Simulation summary

[DFT-r2SCAN] NiSi (Pnma), MnP-type structure, axes b < a < c, in shear on (001) along [010], other stresses relaxed: ΔV/V0 at shear strain γ = 10.9% = 1.3 %, ΔV/V0 at shear strain γ = 11.4% = 1.4 %, ΔV/V0 at shear strain γ = 12.2% = 1.7 %, ΔV/V0 at shear strain γ = 14% = 1.8 %
[DFT-r2SCAN] layered hexagonal (held flat) Al0.67Sc0.33N with La on 16.7% of the cation sites, stress-free, one quasi-random Al24Sc16La8N48 cell (remark: not checked against measurements): total energy relative to the wurtzite structure = 156.4 meV per formula unit
[RPBE//r²SCAN+rVV10] otherwise clean silicon(001)-2×1, strained by −1.5% in-plane, reaction SiH2* → SiH* + H* (decomposition of an adsorbed fragment; the group's H moves to a surface Si atom that is two bonds from its site) bridging the two atoms of one dimer (Si and Si), lateral cell area of 2.29 nm² (remark: r2SCAN+rVV10 missed its lab check on barriers; the path was followed in a higher electronic state): ΔE‡ = 1.04 eV, reverse barrier height Eb,rev = 0.80 eV
[HSE06 on r²SCAN+rVV10 geometries] gadolinium and gallium co-doped monoclinic ZrO2 (P21/c) on 3.12% and 3.12% of cation sites respectively, with 1.56% of O sites vacant for charge compensation, unstressed, disorder represented by a single Zr30GdGaO63 quasirandom cell (remark: not checked against measurements; 4f levels left out): HOMO energy relative to the polar Pca2_1 phase, anion-aligned = -0.03 eV, conduction-band offset relative to the polar Pca21 phase (anion-aligned) = 0.12 eV